Calculated properties

Task: estimate the hybrid DFT (HSE06) result for a gold-on-rhodium substitution in cubic Co$_3$Rh in Pm-3m, cubic (1 in 8).
Answer: near-Fermi-level density of states (DOS, window half-width ≈ 0.4 eV) 0.393 states/eV per atom, spin polarization near the Fermi level -60.14 % and largest single-site spin moment (m$_{max}$) 2.175 Bohr magnetons

Q: What does rev-vdW-DF2 give for TaSn2Pt2Se10 in P-3m1?
A: The near-Fermi-level density of states (DOS, window half-width ≈ 0.4 eV) is 0.229 states/eV per atom.

Task: estimate the TASK result for hexagonal Hf$_3$C$_2$Sb in P6$_3$/mmc, hexagonal.
Answer: near-Fermi-level density of states (DOS, window half-width ≈ 0.4 eV) 0.300 states/eV per atom

Task: estimate the DFT (PBEsol) result for an aluminum-on-gallium substitution (12-fold site) in tetragonal Ga$_6$Ag in P4/mmm, tetragonal (1 in 24).
Answer: near-Fermi-level density of states (DOS, window half-width ≈ 0.4 eV) 0.362 states/eV per atom